gaseous SnH2Ph, name: dihydrido(phenyl)tin
functional: binary-encounter-Bethe (BEB) theory on G0W0 levels//ωB97X-D3(BJ)
remark: not checked against measurements
total electron ionization cross section at 8 eV: 0.0435 Å²
total electron ionization cross section at 10 eV: 0.615 Å²
total electron ionization cross section at 12 eV: 1.86 Å²
total electron ionization cross section at 15 eV: 4.41 Å²
total electron ionization cross section at 20 eV: 8.83 Å²
total electron ionization cross section at 30 eV: 14.7 Å²

gaseous Mo(EtCp)(NO), name: (ethylcyclopentadienyl)(nitrosyl)molybdenum
functional: binary-encounter-Bethe (BEB) theory on G0W0 levels//ωB97X-D3(BJ)
remark: not checked against measurements; a ground state's spin is unsure
total electron ionization cross section at 8 eV: 0.362 Å²
total electron ionization cross section at 10 eV: 1.68 Å²
total electron ionization cross section at 12 eV: 3.31 Å²
total electron ionization cross section at 15 eV: 6.33 Å²
total electron ionization cross section at 20 eV: 12.1 Å²
total electron ionization cross section at 30 eV: 20.3 Å²

gaseous Mo(NtBu)2(OH), name: bis(tert-butylimido)(hydroxo)molybdenum
functional: binary-encounter-Bethe (BEB) theory on G0W0 levels//ωB97X-D3(BJ)
remark: not checked against measurements
total electron ionization cross section at 8 eV: 0.0264 Å²
total electron ionization cross section at 10 eV: 0.581 Å²
total electron ionization cross section at 12 eV: 1.79 Å²
total electron ionization cross section at 15 eV: 5.51 Å²
total electron ionization cross section at 20 eV: 13.5 Å²
total electron ionization cross section at 30 eV: 24.7 Å²

gaseous W(C2Me2)(CO)5, name: (2-butyne)pentacarbonyltungsten
functional: binary-encounter-Bethe (BEB) theory on G0W0 levels//ωB97X-D3(BJ)
remark: not checked against measurements
total electron ionization cross section at 8 eV: 0.209 Å²
total electron ionization cross section at 10 eV: 1.43 Å²
total electron ionization cross section at 12 eV: 2.90 Å²
total electron ionization cross section at 15 eV: 5.09 Å²
total electron ionization cross section at 20 eV: 11.4 Å²
total electron ionization cross section at 30 eV: 21.2 Å²